Computed values

Calculations on one Ar atom in amorphous LaAlO3 (at one cell's bottleneck, in a ring of 4 Al, 2 La and 6 O atoms, centred 1.13 Å from the nearest atom of the undisturbed glass, closest contact Ar to O 2.59 Å) with rev-vdW-DF2 on r2SCAN+rVV10 geometries (remark: not checked against measurements; a learned potential made the glass; bonds of the glass change; counted from a lower form of the glass; a structure isn't fully relaxed) yield a percolation barrier for diffusion through the glass, measured from the deepest site of 2.77 eV. Calculations on the recoil ejection of MoH from the surface of (110)-oriented molybdenum with 4.8 × 10¹⁴ hydrogen atoms/cm² added to its bare surface (kick along the outward normal to the group MoH as a whole with ligands that it shared with its neighbours, which has 10 Mo-Mo, 1 Mo-H and 2 H-Mo bonds to the surface and whose Mo lies 1.10 Å below the highest atom, 0.84 nm² cell at 0 K, one trajectory after a recoil of 7.958 eV, the departing fragment being the kicked atoms with any ligands that hung on them, less any that have broken away) with r2SCAN molecular dynamics yield a KE_⊥ of the departing fragment at 150.39 fs of 0.65 eV and a KE_⊥ of the departing fragment at 198.79 fs of 0.40 eV. With PBEsol on HSE06 geometries, we obtain for Mg at the Si position paired with interstitial O (Mg_Si–O_i) in 4H-SiC (4H polytype, charge -1, spin 1/2, on the quasi-cubic site of Si, about Cs symmetry, nucleus: C with 4 Si at 1.86 to 1.90 Å, 2.83 Å from the atom with the most spin, mean of 2 alike) a carbon-13 contact hyperfine coupling of 18.8 MHz, an axial component b of the carbon-13 hyperfine tensor (A∥ = a + 2b) of 4.18 MHz and a Voronoi spin population of the atom of 0.040 electrons. Calculations on diffusion of the Si vacancy along the coincidence interface of C54 TiSi2(001) with N-terminated wurtzite AlN(000-1) (matched at 4:9 surface cells, rotated by 0.1°, AlN strained by 2.5% and 1.9%, with a the shortest axis and c the longest) with r2SCAN meta-GGA (remark: this method missed its lab check; an idealized interface) yield a migration barrier along [110] of 1.33 eV, a migration barrier in the plane, perpendicular to [110] of 1.33 eV, a minimum migration barrier over directions, relative to the bulk value of 0.94 eV and a migration barrier in the easiest direction minus the bulk's, plus the segregation energy of -1.16 eV. Calculations on near-interface regular Si–O bond, a-Al2O3 on a-SiO2 (0.4 Å into the amorphous Al2O3 from interface 1, total charge 0, reaction: Si-O + H2 → Si-H + H-O) with HISS (remark: one path at one site in one model; not checked against measurements) yield an initial-state energy, EIS, with the lone neutral site and H2 in the gas phase as the energy zero of 0.10 eV and a final-state energy, EFS, with the bare neutral site and H2 in the gas phase as the energy zero of 0.88 eV. With r2SCAN+rVV10, we obtain for the reaction AsH2C(CH3)3(g) + Cl* → AsHC(CH3)3* + HCl(g) (exchange with a surface group; the molecule's H atom bonds to the surface group's Cl atom, and the rest of the molecule stays on the surface) at a surface Ga atom on otherwise clean c(4×4)α-reconstructed GaAs(001) (a neighbouring As bears H, the dimer is the middle one of its block, 1.28 nm² cell) (remark: not checked against measurements) a pre-reaction adsorption energy, negative when bound of -1.11 eV and a net reaction energy including product desorption, from separated reactants to separated products of 0.29 eV. With LAK on r2SCAN geometries, we obtain for an O atom (bonded to 3 In and 1 Zn; 3.01 Å from the defect) at interstitial H (charge -1; as a hydroxyl; nearest metals Zn at 2.4 Å, In at 2.5 Å, In at 2.5 Å, Ga at 2.7 Å and Ga at 2.7 Å) in amorphous indium gallium zinc oxide with an atomic ratio of In:Ga:Zn = 2:3:1 (remark: such values missed their lab check; a learned potential made the glass; metals trap two of the electrons, and in HSE06 such forms are almost never as stable as charge +1) a ¹⁷O NMR quadrupolar coupling parameter C_Q of -3.18 MHz. With r2SCAN-D4//ωB97X-D3(BJ), we obtain for gaseous Rh(OH)2Cl a singlet–triplet splitting E(T) − E(S) of 6.5 kJ/mol.